First-principles data

BaSrHf₂O₆ in P4/mmm, +2% uniaxial strain along [110], other dimensions held by RPBE → conduction-band effective mass 0.51 mₑ
Mo₂SSe₂Te in P3m1, +0.75% biaxial strain in the (0001) plane by GGA-PBEsol (remark: doubtful: the gap is so narrow that the bands may be inverted) → conduction-band effective mass 0.60 mₑ